Task: estimate the WC result for monoclinic ordered In0.25Al0.25Ga0.5P0.75As0.25 (space group #6) (remark: doubtful: it includes the strain energy of another functional's geometry).
Answer: mixing energy relative to InGa3P3As and InAl3P3As in the Amm2 structure -0.245 meV/atom